First-principles data

AlAgSiSe4 in I-4, Al monovacancy / r2SCAN+rVV10 with HSE06 band edges (remark: further charges may be stable) / no. of unpaired e⁻ (charge +2) 1 / no. of unpaired e⁻ (charge +1) 0.00 / no. of unpaired e⁻ (charge -1) 0.00 / no. of unpaired e⁻ (charge -2) 1 / no. of unpaired e⁻ (charge -3) 0.00
half-Heusler NiScSb, substitutional C impurity at the Sb site, in the growth that favours it most / r2SCAN with HSE06 band edges / formation energy ΔE_f with the Fermi level at the center of the bandgap 3.76 eV
SrGeO3 in P-1, substitutional As impurity at the Ge site, site 2i at 0.24 0.2 0.86 / r2SCAN with HSE06 band edges / (-/+) level relative to the valence band maximum 3.58 eV / (-/+) level's depth below the conduction band minimum 1.67 eV
zircon-type ZrSiO4, defect pair of a substitutional P impurity at the Si site and a substitutional Y impurity at the Zr site / HSE / total magnetization for charge state q = +1 1 μB / total magnetization for charge state q = 0 0 μB / total magnetization for charge state q = -2 0 μB
NbHf2Se6 in C2/m / r2SCAN+rVV10 / enthalpy of formation -1.31 eV per atom
zircon-type ScPO4 in I41/amd, S on O's site, in the growth that favours it most / r2SCAN with HSE06 band edges (remark: further charges may be stable) / formation energy ΔE_f with the Fermi level at the center of the bandgap 2.35 eV
Sn2Ni4Ca in I4/mcm, dilute Si impurity / r²SCAN (remark: it replaces Sn) / enthalpy of solution at saturation 0.52 eV / misfit volume ΔV -9.8 Å³ per solute atom
Cr0.619Mo0.381Si2 in P6222, random-alloy phase / r²SCAN / volume per atom 12.3 Å³/atom
C9H7BrCuN3O2 in P-1, (103)-oriented surface, terminated by 2 H (out of C3H2), with O (out of O2NH), C2NHBr (out of C3N2HBr), a half-occupied layer of C, CN (out of C3N2HBr), ONH (out of O2NH), 3 C (out of C3H2) and CuH beneath, from the bulk band edges / r2SCAN+rVV10 / conduction band minimum below the vacuum level 3.72 eV
Eu2SiS4 in P21/m, Eu vacancy diffusion, ion charge: 2, path: the easiest / HSE06 on a learned potential's paths / activation barrier for hopping 1.08 eV
Hf2(CN2)N2 in P-3m1, Si on N's site, site 2c at 0 0 0.15, in equilibrium with the phases into which the crystal would decompose / r2SCAN with HSE06 band edges (remark: further charges may be stable) / defect formation energy at the valence band maximum (q = +3) 3.21 eV / defect formation energy at the valence band maximum (q = +2) 4.69 eV / defect formation energy at the valence band maximum (q = +1) 5.43 eV / defect formation energy at the valence band maximum (q = 0) 7.48 eV / defect formation energy at the valence band maximum (q = -1) 9.67 eV
CoC4N2H4Cl2 in Cmmm / HSE / calculated monolayer bandgap E_g 2.76 eV
CuY3GeSe7 in P63, substitutional Mg impurity at the Y site / r2SCAN with HSE06 band edges (remark: further charges may be stable) / (-/0) level relative to the valence band maximum 0.43 eV / (-/0) level's depth below the conduction band minimum 1.63 eV
Mo3La2O12 in C2/c, (110)-oriented surface, O-terminated, with a half-occupied layer of O, MoO, a half-occupied layer of O and O beneath, from the bulk band edges / HSE / IP 9.22 eV
alpha-RuP4, (010)-oriented surface, P-terminated, with P and Ru beneath / r²SCAN / out-of-plane displacement of outer phosphorus atoms (positive away from the slab centre) -0.05 Å
SnSr2O4 in P42/ncm, (110)-oriented surface, SnSr2O4-terminated, with O beneath, from the bulk band edges / r²SCAN / conduction band minimum below the vacuum level 1.33 eV